First-principles data

Within RPBE, CoSi2Y (Cmcm, No. 63) (remark: not checked against measurements) is found to have a SF, summed over both spins of 23.9 Å⁻², a mean Fermi velocity vF of 5.29 ×10⁵ m/s and a density of states at the Fermi level of 0.490 states/(eV atom).
Lu2Ni2Al (Immm) was studied in TASK (remark: not checked against measurements), where its SF, summed over both spins equals 22.2 Å⁻², its mean Fermi velocity vF equals 5.69 ×10⁵ m/s and its density of states at the Fermi level equals 0.467 states/(eV atom).